Relaxed structures from a DFT study of the reaction SiH2CH3* → SiH(CH3)* + H* (decomposition of an adsorbed fragment; the group's H moves to a surface Ge atom that is two bonds from its site, and its Si atom bonds to a surface Ge atom that is two bonds from its site) at the two atoms of one dimer (Ge-SiH2CH3 and Ge-H) on otherwise clean Ge(001)-2×1

They can include metastable forms and reference structures, such as a clean host or a free molecule. Learned potentials proposed many of the starting structures, and made any amorphous part.

A slab (CGe112H40Si), relaxed in r2SCAN+rVV10 with the first 64 atoms held:
154
Lattice="16.001 0 0 0 16.001 0 0 0 27.5" pbc="T T F"
H 2 0.829 6
H 6 0.829 6
H 10.001 0.829 6
H 14.001 0.829 6
H 2 3.171 6
H 6 3.171 6
H 10.001 3.171 6
H 14.001 3.171 6
H 2 4.829 6
H 6 4.829 6
H 10.001 4.829 6
H 14.001 4.829 6
H 2 7.171 6
H 6 7.171 6
H 10.001 7.171 6
H 14.001 7.171 6
H 2 8.83 6
H 6 8.83 6
H 10.001 8.83 6
H 14.001 8.83 6
H 2 11.172 6
H 6 11.172 6
H 10.001 11.172 6
H 14.001 11.172 6
H 2 12.83 6
H 6 12.83 6
H 10.001 12.83 6
H 14.001 12.83 6
H 2 15.172 6
H 6 15.172 6
H 10.001 15.172 6
H 14.001 15.172 6
Ge 2 2 7
Ge 6 2 7
Ge 10.001 2 7
Ge 14.001 2 7
Ge 2 6 7
Ge 6 6 7
Ge 10.001 6 7
Ge 14.001 6 7
Ge 2 10.001 7
Ge 6 10.001 7
Ge 10.001 10.001 7
Ge 14.001 10.001 7
Ge 2 14.001 7
Ge 6 14.001 7
Ge 10.001 14.001 7
Ge 14.001 14.001 7
Ge 0 2 8.414
Ge 4 2 8.414
Ge 8.001 2 8.414
Ge 12.001 2 8.414
Ge 0 6 8.414
Ge 4 6 8.414
Ge 8.001 6 8.414
Ge 12.001 6 8.414
Ge 0 10.001 8.414
Ge 4 10.001 8.414
Ge 8.001 10.001 8.414
Ge 12.001 10.001 8.414
Ge 0 14.001 8.414
Ge 4 14.001 8.414
Ge 8.001 14.001 8.414
Ge 12.001 14.001 8.414
Ge 4.028 0.003 9.839
Ge 7.947 0.003 9.835
Ge 11.994 0.007 9.837
Ge 15.938 0.001 9.824
Ge 4.055 3.991 9.813
Ge 7.984 3.994 9.813
Ge 12.071 3.986 9.804
Ge 15.991 3.999 9.825
Ge 4.016 8.008 9.818
Ge 7.959 8.005 9.817
Ge 12.044 8.015 9.8
Ge 15.953 8.003 9.819
Ge 4.062 11.998 9.832
Ge 7.977 12 9.828
Ge 12.022 11.992 9.842
Ge 15.973 12 9.833
Ge 1.969 0.001 11.144
Ge 2.035 4.002 11.147
Ge 10.042 3.959 11.102
Ge 1.978 8.002 11.147
Ge 10.014 8.041 11.101
Ge 2.024 12.004 11.146
Ge 9.961 0.021 11.194
Ge 9.988 11.977 11.192
Ge 13.963 0.004 11.324
Ge 6.016 3.975 11.304
Ge 14.027 3.998 11.319
Ge 5.978 8.02 11.304
Ge 13.99 8.008 11.314
Ge 13.999 11.991 11.336
Ge 5.991 0.008 11.362
Ge 6.032 11.999 11.35
Ge 10.116 6.001 12.348
Ge 1.99 2.001 12.533
Ge 2.027 6.003 12.539
Ge 1.991 10.004 12.535
Ge 1.993 14.004 12.538
Ge 9.947 14.003 12.538
Ge 9.924 2.032 12.589
Ge 9.952 9.962 12.577
Ge 5.988 5.998 12.698
Ge 6.02 2.017 12.839
Ge 13.997 2.004 12.791
Ge 14.037 6.003 12.761
Ge 6.005 9.985 12.818
Ge 13.983 9.991 12.805
Ge 6.012 14.002 12.818
Ge 13.999 14.003 12.783
Ge 8.187 5.993 13.746
Ge 11.911 6.006 14
Ge 0.081 1.867 14.138
Ge 3.904 2.128 14.126
Ge 11.887 2.059 14.113
Ge 3.954 5.868 14.13
Ge 0.105 6.124 14.121
Ge 0.078 9.858 14.136
Ge 11.857 9.979 14.101
Ge 3.904 10.128 14.127
Ge 3.909 13.87 14.132
Ge 11.887 13.964 14.09
Ge 0.079 14.125 14.134
Ge 8.08 9.919 14.204
Ge 8.108 14.087 14.153
Ge 8.086 1.995 14.261
Ge 0.995 3.996 14.917
Ge 3.029 7.991 14.913
Ge 0.976 11.991 14.916
Ge 3.008 15.999 14.92
Ge 10.896 0.01 14.983
Ge 11.187 4.083 15.314
Ge 11.221 7.941 15.311
Ge 8.69 4.212 15.352
Ge 8.726 7.757 15.359
Ge 8.7 12.012 15.36
Ge 11.197 11.979 15.354
Ge 3.388 3.999 15.741
Ge 0.635 7.986 15.743
Ge 3.366 11.998 15.742
Ge 0.615 15.996 15.748
Ge 8.533 0 15.765
H 11.782 4.112 16.735
H 11.79 7.884 16.742
H 8.234 12.028 16.828
H 11.767 12.01 16.783
H 6.548 6.001 16.941
Si 8.043 5.989 16.927
C 8.725 5.984 18.668
H 9.815 5.991 18.656
H 8.392 5.092 19.203
H 8.38 6.864 19.215

A slab (CGe112H38Si), relaxed in r2SCAN+rVV10 with the first 64 atoms held:
152
Lattice="16.001 0 0 0 16.001 0 0 0 27.5" pbc="T T F"
H 2 0.829 6
H 6 0.829 6
H 10.001 0.829 6
H 14.001 0.829 6
H 2 3.171 6
H 6 3.171 6
H 10.001 3.171 6
H 14.001 3.171 6
H 2 4.829 6
H 6 4.829 6
H 10.001 4.829 6
H 14.001 4.829 6
H 2 7.171 6
H 6 7.171 6
H 10.001 7.171 6
H 14.001 7.171 6
H 2 8.83 6
H 6 8.83 6
H 10.001 8.83 6
H 14.001 8.83 6
H 2 11.172 6
H 6 11.172 6
H 10.001 11.172 6
H 14.001 11.172 6
H 2 12.83 6
H 6 12.83 6
H 10.001 12.83 6
H 14.001 12.83 6
H 2 15.172 6
H 6 15.172 6
H 10.001 15.172 6
H 14.001 15.172 6
Ge 2 2 7
Ge 6 2 7
Ge 10.001 2 7
Ge 14.001 2 7
Ge 2 6 7
Ge 6 6 7
Ge 10.001 6 7
Ge 14.001 6 7
Ge 2 10.001 7
Ge 6 10.001 7
Ge 10.001 10.001 7
Ge 14.001 10.001 7
Ge 2 14.001 7
Ge 6 14.001 7
Ge 10.001 14.001 7
Ge 14.001 14.001 7
Ge 0 2 8.414
Ge 4 2 8.414
Ge 8.001 2 8.414
Ge 12.001 2 8.414
Ge 0 6 8.414
Ge 4 6 8.414
Ge 8.001 6 8.414
Ge 12.001 6 8.414
Ge 0 10.001 8.414
Ge 4 10.001 8.414
Ge 8.001 10.001 8.414
Ge 12.001 10.001 8.414
Ge 0 14.001 8.414
Ge 4 14.001 8.414
Ge 8.001 14.001 8.414
Ge 12.001 14.001 8.414
Ge 4.028 0.003 9.837
Ge 7.949 0.003 9.836
Ge 11.991 0.008 9.84
Ge 15.939 0.001 9.822
Ge 4.056 3.991 9.812
Ge 7.984 3.994 9.815
Ge 12.072 3.985 9.805
Ge 15.992 3.999 9.824
Ge 4.014 8.008 9.814
Ge 7.96 8.005 9.819
Ge 12.042 8.016 9.802
Ge 15.954 8.003 9.818
Ge 4.063 11.998 9.832
Ge 7.978 12 9.829
Ge 12.023 11.993 9.843
Ge 15.973 12 9.832
Ge 1.97 0.001 11.142
Ge 2.035 4.002 11.146
Ge 10.044 3.955 11.106
Ge 1.978 8.003 11.145
Ge 10.016 8.044 11.111
Ge 2.024 12.005 11.145
Ge 9.961 0.024 11.204
Ge 9.989 11.981 11.195
Ge 13.964 0.002 11.321
Ge 6.015 3.974 11.305
Ge 14.029 3.997 11.318
Ge 5.973 8.021 11.299
Ge 13.99 8.007 11.312
Ge 14.001 11.991 11.335
Ge 5.988 0.009 11.358
Ge 6.031 11.999 11.352
Ge 10.113 5.994 12.351
Ge 1.99 2 12.531
Ge 2.026 6.003 12.537
Ge 1.99 10.004 12.533
Ge 1.993 14.005 12.536
Ge 9.915 2.042 12.608
Ge 9.943 9.976 12.588
Ge 9.937 13.999 12.553
Ge 5.981 6.001 12.692
Ge 6.017 2.015 12.839
Ge 14.002 2.002 12.787
Ge 14.037 6.001 12.759
Ge 6.001 9.982 12.815
Ge 13.986 9.99 12.801
Ge 6.008 14.005 12.816
Ge 14.001 14.002 12.781
Ge 8.177 5.999 13.742
Ge 11.919 5.988 14.008
Ge 0.083 1.866 14.135
Ge 3.901 2.127 14.125
Ge 11.904 2.062 14.121
Ge 3.952 5.868 14.128
Ge 0.105 6.123 14.118
Ge 0.078 9.858 14.133
Ge 11.869 9.982 14.107
Ge 3.902 10.127 14.124
Ge 3.908 13.87 14.131
Ge 11.899 13.946 14.098
Ge 0.079 14.125 14.131
Ge 8.068 9.915 14.212
Ge 8.093 14.097 14.161
Ge 8.072 1.989 14.272
Ge 0.993 3.995 14.915
Ge 3.027 7.99 14.911
Ge 0.974 11.991 14.914
Ge 3.006 15.998 14.919
Ge 10.914 0.004 14.962
Ge 11.188 4.073 15.345
Ge 8.668 4.213 15.348
Ge 11.224 7.936 15.3
Ge 8.729 7.757 15.359
Ge 8.682 12.014 15.362
Ge 11.2 11.974 15.391
Ge 3.386 3.998 15.738
Ge 0.633 7.985 15.741
Ge 3.364 11.997 15.74
Ge 0.613 15.995 15.747
Ge 8.549 0.001 15.772
H 11.79 7.887 16.732
H 8.196 12.029 16.823
H 6.523 6.022 16.902
Si 8.017 5.992 16.918
C 8.658 5.985 18.675
H 9.749 5.984 18.688
H 8.307 5.095 19.201
H 8.306 6.867 19.213

A slab (CGe112H38Si), relaxed in r2SCAN+rVV10 with the first 64 atoms held:
152
Lattice="16.001 0 0 0 16.001 0 0 0 27.5" pbc="T T F"
H 2 0.829 6
H 6 0.829 6
H 10.001 0.829 6
H 14.001 0.829 6
H 2 3.171 6
H 6 3.171 6
H 10.001 3.171 6
H 14.001 3.171 6
H 2 4.829 6
H 6 4.829 6
H 10.001 4.829 6
H 14.001 4.829 6
H 2 7.171 6
H 6 7.171 6
H 10.001 7.171 6
H 14.001 7.171 6
H 2 8.83 6
H 6 8.83 6
H 10.001 8.83 6
H 14.001 8.83 6
H 2 11.172 6
H 6 11.172 6
H 10.001 11.172 6
H 14.001 11.172 6
H 2 12.83 6
H 6 12.83 6
H 10.001 12.83 6
H 14.001 12.83 6
H 2 15.172 6
H 6 15.172 6
H 10.001 15.172 6
H 14.001 15.172 6
Ge 2 2 7
Ge 6 2 7
Ge 10.001 2 7
Ge 14.001 2 7
Ge 2 6 7
Ge 6 6 7
Ge 10.001 6 7
Ge 14.001 6 7
Ge 2 10.001 7
Ge 6 10.001 7
Ge 10.001 10.001 7
Ge 14.001 10.001 7
Ge 2 14.001 7
Ge 6 14.001 7
Ge 10.001 14.001 7
Ge 14.001 14.001 7
Ge 0 2 8.414
Ge 4 2 8.414
Ge 8.001 2 8.414
Ge 12.001 2 8.414
Ge 0 6 8.414
Ge 4 6 8.414
Ge 8.001 6 8.414
Ge 12.001 6 8.414
Ge 0 10.001 8.414
Ge 4 10.001 8.414
Ge 8.001 10.001 8.414
Ge 12.001 10.001 8.414
Ge 0 14.001 8.414
Ge 4 14.001 8.414
Ge 8.001 14.001 8.414
Ge 12.001 14.001 8.414
Ge 4.029 0.006 9.835
Ge 7.953 -0.001 9.843
Ge 11.995 0.008 9.841
Ge 15.941 0.005 9.82
Ge 4.058 3.992 9.813
Ge 7.993 3.991 9.823
Ge 12.076 3.984 9.811
Ge 15.988 4 9.829
Ge 4.017 8.006 9.815
Ge 7.963 8.009 9.826
Ge 12.051 8.017 9.799
Ge 15.957 8 9.816
Ge 4.054 11.998 9.829
Ge 7.956 11.999 9.818
Ge 12.019 11.992 9.839
Ge 15.974 12 9.826
Ge 1.971 0.006 11.142
Ge 10.052 3.942 11.12
Ge 2.037 4.003 11.145
Ge 1.979 7.996 11.146
Ge 10.032 8.012 11.113
Ge 2.017 12.004 11.146
Ge 9.97 0.034 11.216
Ge 9.969 11.968 11.169
Ge 13.969 0.032 11.318
Ge 6.017 3.974 11.305
Ge 14.031 4.005 11.331
Ge 5.973 8.008 11.304
Ge 13.995 7.983 11.311
Ge 6.018 12 11.349
Ge 13.999 11.995 11.324
Ge 5.986 0.023 11.359
Ge 10.138 5.979 12.373
Ge 1.988 2.003 12.534
Ge 2.024 6.001 12.544
Ge 1.985 10.001 12.528
Ge 1.99 14.006 12.531
Ge 9.909 13.972 12.535
Ge 9.906 9.972 12.572
Ge 9.921 2.031 12.653
Ge 5.995 5.991 12.705
Ge 14.03 14.017 12.748
Ge 6.026 2.026 12.85
Ge 13.973 2.016 12.811
Ge 13.995 6.002 12.793
Ge 5.978 9.978 12.806
Ge 14.014 9.985 12.769
Ge 5.985 14.013 12.801
Ge 8.196 5.974 13.746
Ge 0.074 1.878 14.128
Ge 3.904 2.137 14.127
Ge 3.957 5.864 14.132
Ge 11.884 5.879 14.076
Ge 0.091 6.124 14.115
Ge 0.082 9.855 14.136
Ge 11.901 9.913 14.072
Ge 3.888 10.124 14.124
Ge 3.896 13.878 14.129
Ge 0.083 14.138 14.133
Ge 8.06 14.139 14.148
Ge 11.933 14.101 14.067
Ge 11.902 2.251 14.187
Ge 8.034 9.877 14.209
Ge 8.068 2.056 14.305
Ge 3.002 0.011 14.919
Ge 10.896 0.165 14.931
Ge 0.99 4.002 14.917
Ge 3.024 7.982 14.913
Ge 0.967 11.997 14.909
Ge 11.07 12.02 14.933
Ge 11.196 7.893 15.296
Ge 8.59 12.022 15.309
Ge 8.819 4.242 15.37
Ge 8.699 7.74 15.37
Ge 0.609 0.01 15.745
Ge 3.383 4.001 15.745
Ge 0.63 7.978 15.742
Ge 3.356 12.001 15.735
Ge 8.546 0.026 15.76
Ge 11.368 4.121 15.784
H 11.771 7.959 16.724
H 6.46 6.005 16.803
H 8.38 12.037 16.834
Si 7.951 5.956 16.902
C 8.491 6.006 18.693
H 9.579 6.002 18.766
H 8.111 5.13 19.222
H 8.112 6.902 19.19

A slab (CGe112H38Si), relaxed in r2SCAN+rVV10 with the first 64 atoms held:
152
Lattice="16.001 0 0 0 16.001 0 0 0 27.5" pbc="T T F"
H 2 0.829 6
H 6 0.829 6
H 10.001 0.829 6
H 14.001 0.829 6
H 2 3.171 6
H 6 3.171 6
H 10.001 3.171 6
H 14.001 3.171 6
H 2 4.829 6
H 6 4.829 6
H 10.001 4.829 6
H 14.001 4.829 6
H 2 7.171 6
H 6 7.171 6
H 10.001 7.171 6
H 14.001 7.171 6
H 2 8.83 6
H 6 8.83 6
H 10.001 8.83 6
H 14.001 8.83 6
H 2 11.172 6
H 6 11.172 6
H 10.001 11.172 6
H 14.001 11.172 6
H 2 12.83 6
H 6 12.83 6
H 10.001 12.83 6
H 14.001 12.83 6
H 2 15.172 6
H 6 15.172 6
H 10.001 15.172 6
H 14.001 15.172 6
Ge 2 2 7
Ge 6 2 7
Ge 10.001 2 7
Ge 14.001 2 7
Ge 2 6 7
Ge 6 6 7
Ge 10.001 6 7
Ge 14.001 6 7
Ge 2 10.001 7
Ge 6 10.001 7
Ge 10.001 10.001 7
Ge 14.001 10.001 7
Ge 2 14.001 7
Ge 6 14.001 7
Ge 10.001 14.001 7
Ge 14.001 14.001 7
Ge 0 2 8.414
Ge 4 2 8.414
Ge 8.001 2 8.414
Ge 12.001 2 8.414
Ge 0 6 8.414
Ge 4 6 8.414
Ge 8.001 6 8.414
Ge 12.001 6 8.414
Ge 0 10.001 8.414
Ge 4 10.001 8.414
Ge 8.001 10.001 8.414
Ge 12.001 10.001 8.414
Ge 0 14.001 8.414
Ge 4 14.001 8.414
Ge 8.001 14.001 8.414
Ge 12.001 14.001 8.414
Ge 4.025 0.004 9.848
Ge 7.95 0.004 9.837
Ge 11.983 0.007 9.845
Ge 15.924 0.002 9.832
Ge 4.055 3.996 9.821
Ge 7.993 3.992 9.814
Ge 12.059 3.982 9.8
Ge 15.976 3.998 9.824
Ge 4.045 8.007 9.805
Ge 7.97 8.003 9.816
Ge 12.035 8.018 9.797
Ge 15.954 8.002 9.819
Ge 4.059 11.994 9.838
Ge 7.983 12.001 9.822
Ge 12.017 11.996 9.835
Ge 15.959 12 9.829
Ge 2.015 3.998 11.148
Ge 10.044 3.951 11.115
Ge 2.003 7.998 11.114
Ge 10.015 8.029 11.116
Ge 2.004 12.006 11.148
Ge 1.957 0.002 11.154
Ge 9.95 0.038 11.214
Ge 9.99 11.98 11.192
Ge 13.953 0.009 11.341
Ge 6.026 3.973 11.304
Ge 14.015 3.98 11.31
Ge 5.996 8.008 11.307
Ge 13.986 8.003 11.31
Ge 6.041 12.001 11.343
Ge 13.992 12.009 11.329
Ge 5.995 0.021 11.364
Ge 10.153 5.989 12.361
Ge 2.11 6.021 12.518
Ge 2.072 9.981 12.51
Ge 9.993 13.999 12.55
Ge 1.998 2.004 12.556
Ge 9.936 2.041 12.631
Ge 9.981 9.973 12.584
Ge 2.003 14 12.555
Ge 6.031 5.985 12.705
Ge 13.925 5.991 12.739
Ge 13.94 2.009 12.813
Ge 6.031 9.993 12.803
Ge 13.894 9.999 12.774
Ge 6.031 14.005 12.805
Ge 13.959 14.004 12.801
Ge 6.066 2.024 12.851
Ge 8.227 5.969 13.749
Ge 0.046 5.933 14.022
Ge 0.03 10.039 14.041
Ge 0.05 1.844 14.132
Ge 3.94 2.129 14.126
Ge 3.987 5.876 14.113
Ge 11.87 5.873 14.098
Ge 3.934 10.121 14.11
Ge 3.936 13.887 14.132
Ge 0.055 14.155 14.134
Ge 11.875 2.196 14.192
Ge 8.074 9.869 14.232
Ge 11.83 10.066 14.177
Ge 11.883 13.891 14.16
Ge 8.104 14.152 14.167
Ge 8.109 2.05 14.306
Ge 3.025 0.01 14.925
Ge 10.995 0.046 14.925
Ge 1.098 3.902 14.918
Ge 0.982 7.981 14.89
Ge 1.08 12.083 14.913
Ge 9.025 12.02 14.984
Ge 11.278 7.935 15.285
Ge 3.464 7.994 15.251
Ge 8.844 4.237 15.376
Ge 8.779 7.726 15.368
Ge 0.63 0 15.745
Ge 3.468 4.013 15.74
Ge 3.447 11.991 15.733
Ge 8.633 0.039 15.768
Ge 11.392 4.09 15.796
Ge 11.412 11.993 15.757
H 6.462 6.025 16.709
H 11.796 7.903 16.739
H 3.658 7.999 16.779
Si 7.948 5.967 16.882
C 8.387 6.012 18.701
H 9.469 6.007 18.837
H 7.974 5.137 19.207
H 7.981 6.909 19.174

A slab (CGe112H38Si), relaxed in r2SCAN+rVV10 with the first 64 atoms held:
152
Lattice="16.001 0 0 0 16.001 0 0 0 27.5" pbc="T T F"
H 2 0.829 6
H 6 0.829 6
H 10.001 0.829 6
H 14.001 0.829 6
H 2 3.171 6
H 6 3.171 6
H 10.001 3.171 6
H 14.001 3.171 6
H 2 4.829 6
H 6 4.829 6
H 10.001 4.829 6
H 14.001 4.829 6
H 2 7.171 6
H 6 7.171 6
H 10.001 7.171 6
H 14.001 7.171 6
H 2 8.83 6
H 6 8.83 6
H 10.001 8.83 6
H 14.001 8.83 6
H 2 11.172 6
H 6 11.172 6
H 10.001 11.172 6
H 14.001 11.172 6
H 2 12.83 6
H 6 12.83 6
H 10.001 12.83 6
H 14.001 12.83 6
H 2 15.172 6
H 6 15.172 6
H 10.001 15.172 6
H 14.001 15.172 6
Ge 2 2 7
Ge 6 2 7
Ge 10.001 2 7
Ge 14.001 2 7
Ge 2 6 7
Ge 6 6 7
Ge 10.001 6 7
Ge 14.001 6 7
Ge 2 10.001 7
Ge 6 10.001 7
Ge 10.001 10.001 7
Ge 14.001 10.001 7
Ge 2 14.001 7
Ge 6 14.001 7
Ge 10.001 14.001 7
Ge 14.001 14.001 7
Ge 0 2 8.414
Ge 4 2 8.414
Ge 8.001 2 8.414
Ge 12.001 2 8.414
Ge 0 6 8.414
Ge 4 6 8.414
Ge 8.001 6 8.414
Ge 12.001 6 8.414
Ge 0 10.001 8.414
Ge 4 10.001 8.414
Ge 8.001 10.001 8.414
Ge 12.001 10.001 8.414
Ge 0 14.001 8.414
Ge 4 14.001 8.414
Ge 8.001 14.001 8.414
Ge 12.001 14.001 8.414
Ge 4.029 0.006 9.835
Ge 7.952 -0.001 9.843
Ge 11.994 0.008 9.841
Ge 15.941 0.005 9.82
Ge 4.057 3.992 9.813
Ge 7.992 3.991 9.823
Ge 12.076 3.984 9.811
Ge 15.988 4 9.829
Ge 4.017 8.006 9.815
Ge 7.963 8.009 9.827
Ge 12.051 8.018 9.799
Ge 15.957 8 9.816
Ge 4.054 11.998 9.829
Ge 7.956 11.999 9.818
Ge 12.02 11.992 9.838
Ge 15.974 12 9.826
Ge 1.971 0.005 11.141
Ge 10.051 3.945 11.119
Ge 2.036 4.003 11.145
Ge 1.979 7.996 11.146
Ge 10.032 8.014 11.114
Ge 2.017 12.003 11.146
Ge 9.97 0.035 11.217
Ge 9.97 11.969 11.168
Ge 13.968 0.032 11.318
Ge 6.016 3.974 11.305
Ge 14.03 4.005 11.331
Ge 5.973 8.008 11.304
Ge 13.995 7.982 11.311
Ge 6.018 12 11.349
Ge 13.999 11.994 11.324
Ge 5.986 0.023 11.359
Ge 10.138 5.981 12.372
Ge 1.988 2.002 12.534
Ge 2.024 6 12.544
Ge 1.985 10 12.528
Ge 1.99 14.006 12.531
Ge 9.909 13.973 12.535
Ge 9.907 9.974 12.573
Ge 9.922 2.034 12.65
Ge 5.995 5.991 12.705
Ge 14.03 14.016 12.748
Ge 6.025 2.026 12.849
Ge 13.972 2.016 12.811
Ge 13.995 6.002 12.794
Ge 5.977 9.978 12.805
Ge 14.014 9.984 12.769
Ge 5.985 14.013 12.801
Ge 8.196 5.974 13.745
Ge 0.074 1.878 14.127
Ge 3.903 2.138 14.126
Ge 3.957 5.864 14.133
Ge 11.883 5.877 14.076
Ge 0.091 6.125 14.115
Ge 0.082 9.855 14.136
Ge 11.902 9.911 14.074
Ge 3.888 10.125 14.124
Ge 3.895 13.879 14.128
Ge 0.082 14.138 14.133
Ge 8.06 14.137 14.147
Ge 11.934 14.095 14.069
Ge 11.9 2.246 14.186
Ge 8.033 9.877 14.208
Ge 8.07 2.057 14.303
Ge 3.002 0.012 14.918
Ge 10.894 0.158 14.928
Ge 0.989 4.003 14.917
Ge 3.024 7.982 14.913
Ge 0.967 11.997 14.909
Ge 11.069 12.016 14.935
Ge 11.194 7.891 15.297
Ge 8.589 12.021 15.31
Ge 8.82 4.242 15.37
Ge 8.697 7.741 15.37
Ge 0.609 0.011 15.745
Ge 3.382 4.001 15.745
Ge 0.63 7.979 15.742
Ge 3.356 12.002 15.735
Ge 8.547 0.026 15.759
Ge 11.368 4.118 15.784
H 11.769 7.957 16.725
H 6.444 6 16.757
H 8.379 12.037 16.836
Si 7.934 5.956 16.891
C 8.425 6.009 18.696
H 9.51 6.063 18.8
H 8.079 5.105 19.203
H 7.983 6.874 19.193

A slab (CGe112H38Si), relaxed in r2SCAN+rVV10 with the first 64 atoms held:
152
Lattice="16.001 0 0 0 16.001 0 0 0 27.5" pbc="T T F"
H 2 0.829 6
H 6 0.829 6
H 10.001 0.829 6
H 14.001 0.829 6
H 2 3.171 6
H 6 3.171 6
H 10.001 3.171 6
H 14.001 3.171 6
H 2 4.829 6
H 6 4.829 6
H 10.001 4.829 6
H 14.001 4.829 6
H 2 7.171 6
H 6 7.171 6
H 10.001 7.171 6
H 14.001 7.171 6
H 2 8.83 6
H 6 8.83 6
H 10.001 8.83 6
H 14.001 8.83 6
H 2 11.172 6
H 6 11.172 6
H 10.001 11.172 6
H 14.001 11.172 6
H 2 12.83 6
H 6 12.83 6
H 10.001 12.83 6
H 14.001 12.83 6
H 2 15.172 6
H 6 15.172 6
H 10.001 15.172 6
H 14.001 15.172 6
Ge 2 2 7
Ge 6 2 7
Ge 10.001 2 7
Ge 14.001 2 7
Ge 2 6 7
Ge 6 6 7
Ge 10.001 6 7
Ge 14.001 6 7
Ge 2 10.001 7
Ge 6 10.001 7
Ge 10.001 10.001 7
Ge 14.001 10.001 7
Ge 2 14.001 7
Ge 6 14.001 7
Ge 10.001 14.001 7
Ge 14.001 14.001 7
Ge 0 2 8.414
Ge 4 2 8.414
Ge 8.001 2 8.414
Ge 12.001 2 8.414
Ge 0 6 8.414
Ge 4 6 8.414
Ge 8.001 6 8.414
Ge 12.001 6 8.414
Ge 0 10.001 8.414
Ge 4 10.001 8.414
Ge 8.001 10.001 8.414
Ge 12.001 10.001 8.414
Ge 0 14.001 8.414
Ge 4 14.001 8.414
Ge 8.001 14.001 8.414
Ge 12.001 14.001 8.414
Ge 15.933 0 9.824
Ge 4.065 4.004 9.833
Ge 7.985 4 9.83
Ge 12.036 4.007 9.844
Ge 15.974 4.002 9.832
Ge 4.012 7.993 9.817
Ge 7.954 7.997 9.815
Ge 12.038 7.983 9.803
Ge 15.946 7.996 9.818
Ge 4.057 12.009 9.814
Ge 7.985 12.007 9.813
Ge 12.073 12.015 9.803
Ge 15.992 12.005 9.82
Ge 4.024 15.997 9.838
Ge 7.942 15.999 9.834
Ge 11.993 15.995 9.838
Ge 1.966 0.004 11.143
Ge 2.026 4.003 11.145
Ge 1.972 7.999 11.143
Ge 10.002 7.957 11.105
Ge 2.033 12.008 11.142
Ge 10.043 12.037 11.1
Ge 10 4.019 11.193
Ge 9.953 15.972 11.194
Ge 13.96 0.005 11.329
Ge 6.039 4.004 11.349
Ge 14.011 4.009 11.345
Ge 5.975 7.987 11.302
Ge 13.985 7.984 11.319
Ge 6.019 12.026 11.307
Ge 14.031 12.005 11.313
Ge 5.987 15.987 11.361
Ge 10.112 9.998 12.352
Ge 1.994 2.003 12.534
Ge 1.99 6.002 12.538
Ge 2.014 10.004 12.524
Ge 1.989 14.007 12.534
Ge 9.987 1.994 12.554
Ge 9.981 6.025 12.594
Ge 9.929 13.962 12.589
Ge 5.987 10.003 12.706
Ge 5.999 2 12.81
Ge 13.99 2.001 12.801
Ge 6.001 6.02 12.814
Ge 13.968 6.005 12.818
Ge 14.038 9.999 12.75
Ge 6.025 13.982 12.845
Ge 13.997 13.998 12.781
Ge 8.188 10.014 13.762
Ge 11.92 9.992 13.992
Ge 0.082 1.876 14.13
Ge 3.904 2.132 14.134
Ge 11.903 2.14 14.149
Ge 3.906 5.875 14.132
Ge 0.074 6.138 14.132
Ge 0.1 9.873 14.116
Ge 3.932 10.136 14.11
Ge 3.904 13.874 14.125
Ge 11.895 13.951 14.105
Ge 0.075 14.136 14.133
Ge 8.085 1.863 14.159
Ge 11.86 5.929 14.152
Ge 8.061 6.127 14.237
Ge 8.097 14.005 14.265
Ge 3.005 0 14.92
Ge 0.977 4.009 14.918
Ge 3.02 8.011 14.909
Ge 0.981 12.005 14.906
Ge 10.956 0.033 14.958
Ge 9.028 3.984 14.982
Ge 11.285 8.032 15.291
Ge 11.207 11.92 15.309
Ge 8.799 8.27 15.373
Ge 8.71 11.786 15.373
Ge 0.614 0.006 15.745
Ge 3.368 4.004 15.746
Ge 11.412 4.026 15.749
Ge 0.63 8.011 15.739
Ge 3.369 12.003 15.729
Ge 8.59 15.981 15.784
H 5.737 9.902 16.467
H 11.82 8.129 16.733
H 11.804 11.891 16.728
Si 8.156 10.005 16.996
C 6.327 9.93 17.385
H 6.103 9.031 17.963
H 6.013 10.802 17.961
H 8.941 10.016 18.266
